We ran rev-vdW-DF2 on the reaction HCOOH* → COOH* + H* on Mo(110) precovered with 5.3 Cl per nm² (1.12 nm² cell) (remark: this method missed its lab check on clean surfaces' barriers; the layer rearranges into a higher form than its reference, and a lower one may exist; the barrier may be too high, as the path starts above the reactants' lowest state) and found that its ETS − EIS, with the adsorbed reactant as initial state is 0.33 eV. We ran r²SCAN+rVV10//rev-vdW-DF2 on C2H6_ad → 2 CH3_ad on Al/Co-terminated CoAl(110) (remark: the same calculation in rev-vdW-DF2 missed its lab check; only an estimate, as no saddle converged; the slab's lower magnetic state isn't used) and found that its ETS − EIS, with the adsorbed reactant as initial state is 2.37 eV and its apparent activation barrier, referenced to the gas-phase reactant is 2.12 eV. We ran optB88-vdW//rev-vdW-DF2 on the reaction CHNHC* → CHNC* + H* on Ir(111) (remark: the same calculation in rev-vdW-DF2 missed its lab check) and found that its ETS − EIS, with the adsorbed reactant as initial state is 1.47 eV. When Mo(NH2)I3* dissociation to MoI3* + NH2* on β-Mo2N(001) (Mo/N termination) is calculated with RPBE//rev-vdW-DF2 (remark: the program warned about an electronic state; close to its periodic image, so may depend on the cell's size; further bonds break past the saddle), the ETS − EIS, with the adsorbed reactant as initial state is 0.98 eV. When the reaction RuCl(CO)2* → RuCl(CO)* + CO* on Ru(0001) is calculated with r²SCAN+rVV10//rev-vdW-DF2 (remark: the same calculation in rev-vdW-DF2 missed its lab check), the ETS − EIS, with the adsorbed reactant as initial state is 0.10 eV. We ran r²SCAN+rVV10//rev-vdW-DF2 on the reaction BBB* → B2* + B* on Si-terminated NiSi2(111) (remark: the same calculation in rev-vdW-DF2 missed its lab check; the surface itself rearranges; the top lies below the separated reactants or products) and found that its ETS − EIS, with the adsorbed reactant as initial state is 0.77 eV. We ran optB88-vdW//rev-vdW-DF2 on the reaction Ti(CH3)(Cp)* → Ti(CH3)* + (Cp)* on Si-terminated C49-TiSi2(021) (axes a < c < b) (remark: the same calculation in rev-vdW-DF2 missed its lab check; a much lower path may exist; DFT didn't follow the whole path) and found that its ETS − EIS, with the adsorbed reactant as initial state is 1.61 eV. We ran rev-vdW-DF2 on the reaction CH3CH2CHC* → CH3CHCHC* + H* on Si-terminated CoSi2(111) (remark: this method missed its lab check) and found that its ETS − EIS, with the adsorbed reactant as initial state is 0.98 eV. We ran rev-vdW-DF2 on the reaction COOH* → CO* + OH* on Co/Si-terminated CoSi(100) (remark: this method missed its lab check; the saddle is mainly another motion than the bond's breaking) and found that its ETS − EIS, with the adsorbed reactant as initial state is 0.63 eV. We ran RPBE//rev-vdW-DF2 on O atom transfer from adsorbed MoOCl2 to the Si-terminated Mo3Si(110) surface, leaving MoCl2* and found that its ETS − EIS, with the adsorbed reactant as initial state is 0.38 eV. When splitting of CH3C(C)(CH2)NH2* into co-products CH3C(C)NH2* and CH2* on the (0001) face of cobalt is calculated with optB88-vdW//rev-vdW-DF2 (remark: the same calculation in rev-vdW-DF2 missed its lab check), the ETS − EIS, with the adsorbed reactant as initial state is 0.44 eV. When the reaction of adsorbed Ti(NH)F2 to give adsorbed Ti(HF)NF on a slab of TiN(100) terminated by N/Ti is calculated with r²SCAN+rVV10//rev-vdW-DF2 (remark: the same calculation in rev-vdW-DF2 missed its lab check), the ETS − EIS, with the adsorbed reactant as initial state is 2.96 eV. We ran optB88-vdW//rev-vdW-DF2 on the surface reaction cyclo[CH2CH2CH2CHCH](ads) → cyclo[CH2CH2CHCHCH](ads) + H(ads) on tetragonal MoSi2(112) (Si termination) (remark: the same calculation in rev-vdW-DF2 missed its lab check) and found that its ETS − EIS, with the adsorbed reactant as initial state is 0.87 eV and its apparent activation barrier, referenced to the gas-phase reactant is -0.52 eV. We ran RPBE//rev-vdW-DF2 on the reaction HCO* → CH* + O* on Ni/Si-terminated NiSi(010) (axes b < a < c) and found that its ETS − EIS, with the adsorbed reactant as initial state is 1.01 eV. We ran optB88-vdW//rev-vdW-DF2 on Sc(CH3)Cl2* → ScCl2* + CH3* on Al/Sc-terminated Al3Sc(111) (remark: the same calculation in rev-vdW-DF2 missed its lab check) and found that its ETS − EIS, with the adsorbed reactant as initial state is 0.61 eV. When the reaction CH2NH* → CHNH* + H* on Si-terminated ZrSi2(021) (axes c < a < b) is calculated with rev-vdW-DF2 (remark: this method missed its lab check), the ETS − EIS, with the adsorbed reactant as initial state is 0.90 eV and the apparent activation barrier, referenced to the gas-phase reactant is -1.05 eV.